First-principles data

At the HSE06 on r²SCAN geometries level, an O atom (bonded to 2 In and 2 Zn at 1.95 to 2.23 Å) in amorphous oxide of In and Zn in the atomic ratio 1:1 (defect-free, quenched sample 3) (remark: such values missed their lab check; a learned potential made the glass) shows a quadrupole coupling C_Q of ¹⁷O of -2.45 MHz. According to r²SCAN+rVV10, 1L-PtS$_{2}$ on polar 1L-CuInP$_{2}$S$_{6}$ (√3×√3 on 1×1 cells, rotated by 30°, the polar layer strained to fit, the polar layer's dipole towards PtS2, which lies on its side with the Cu) (remark: not checked against measurements) has a conduction band offset (PtS2's edge minus the polar layer's) of -0.692 eV and a conduction band edge of PtS2 relative to the vacuum below the polar layer of -5.045 eV. According to rev-vdW-DF2, a single Cl dopant replacing a host atom 4.4 Å under the Mo(110) surface (remark: this method missed its lab check on pure metals) has a substitution energy (Cl taken from gaseous HCl minus ½ H2, Mo returned to solid Mo) of 3.48 eV. At the transition-state theory on optB88-vdW//r²SCAN+rVV10 level, the reaction Ru(tmm)(CO)3 → C7H5O3Ru* + H* (by C-H scission; Ru(tmm)(CO)3 = tricarbonyl(trimethylenemethane)ruthenium) at a full inhibitor layer of N,N-dimethylaniline (bound by PhNMe2 → C8H10N* + ½ H2; 1.9 per nm²) on bare Ru(0001) (1.57 nm² cell, gas at 10 Pa) (remark: not checked against measurements; the inhibitors move aside, over an unknown barrier; with estimated vibrations) shows a log10 of the rate constant of the reaction from the adsorbed state in s⁻¹ (250 °C) of -4.3. At the LAK ΔSCF on r²SCAN geometries level, an O atom (bonded to 2 Ta at 1.81 to 2.03 Å with an angle of 132°; 3.7 Å into the amorphous Ta2O5 from the electrode's outer plane) in a stack of TiN(001)/a-Ta$_{2}$O$_{5}$/TiN(001) (+5.2 O/nm²) (remark: atoms' shifts narrowly missed their lab check; one small model of the interface; the oxide's binding energies are probably too high) shows a core-level O 1s binding energy (from the Fermi level, calibrated to one measured line) of 529.92 eV. At the HSE06 on r²SCAN geometries level, an O atom (bonded to 2 In and 1 Zn; 3.11 Å from the defect) at an O vacancy (charge 0; the missing O was bonded to 1 In, 1 Ga and 1 Zn; nearest metals Zn at 1.7 Å, In at 1.8 Å, Ga at 2.4 Å, Zn at 2.9 Å and In at 3.2 Å) in amorphous indium gallium zinc oxide with an atomic ratio of In:Ga:Zn = 2:1:2 (remark: such values missed their lab check; a learned potential made the glass) shows a quadrupole coupling C_Q of ¹⁷O of 4.01 MHz. According to r2SCAN, an O atom (bonded to 1 In, 1 Ga and 1 Zn at 1.82 to 2.09 Å) in amorphous indium gallium zinc oxide with an atomic ratio of In:Ga:Zn = 1:3:2 (defect-free, quenched sample 2) (remark: such values missed their lab check; a learned potential made the glass) has a quadrupole coupling C_Q of ¹⁷O of 5.32 MHz and a field-gradient asymmetry η of 0.10. According to rev-vdW-DF2//r²SCAN+rVV10, the reaction HF(g) → HF(surface, split or whole) on AlN(10$\bar{1}$0) slab with 1.1 HF per nm² adsorbed on its originally bare surface (0.93 nm² cell) (remark: not checked against measurements) has a mean reaction energy (from zero up to this coverage) of -3.42 eV. At the r2SCAN level, Pt_W substitutional defect in amorphous WN (mean over sites) (remark: not checked against measurements; a learned potential made the glass; some hops differ from the host atom's; some hops don't start from their lowest state; sites were chosen for an easy hop of the host's atom) shows a binding energy to a neighbouring W vacancy (positive if they attract) of -0.08 eV. According to HSE06 + Boltzmann transport with a constant relaxation time, HfPdSi (Pnma) (r2SCAN structure, axes b < a < c) (remark: the same calculation in r2SCAN missed its lab check on Hall coefficients for a constant mean free path; its Fermi surface is small, so slight doping could change this greatly; the mean Hall coefficient's sign depends on the scattering that is assumed) has an ordinary weak-field Hall coefficient at 295 K (negative if electron-like) (field along a) of -19.7 ×10⁻¹⁰ m³/C, an ordinary weak-field Hall coefficient at 295 K (negative if electron-like) (field along b) of 79.8 ×10⁻¹⁰ m³/C, an ordinary weak-field Hall coefficient at 295 K (negative if electron-like) (field along c) of -1.03 ×10⁻¹⁰ m³/C and an ordinary weak-field Hall coefficient at 295 K (negative if electron-like) (averaged over directions) of 19.7 ×10⁻¹⁰ m³/C. At the harmonic transition-state theory on RPBE//rev-vdW-DF2 level, CH$_{3}$CH$_{2}$CH$_{2}$CH$_{3}$(ads) → CH$_{3}$CH$_{2}$CH$_{2}$CH$_{2}$(ads) + H(ads) on NiSi(010) (Ni/Si termination, b < a < c) shows a log10 of the backward rate constant in s⁻¹ (300 °C, per site at unit coverages) of -1.9 and a log10 of the reaction probability per collision from the gas (300 °C) of -18.4. According to LAK on r²SCAN geometries, an O atom (bonded to 3 Ga at 1.86 to 1.90 Å) in amorphous oxide of Ga and Zn in the atomic ratio 2:1 (defect-free, quenched sample 1) (remark: such values missed their lab check; a learned potential made the glass) has a quadrupole coupling C_Q of ¹⁷O of 4.53 MHz.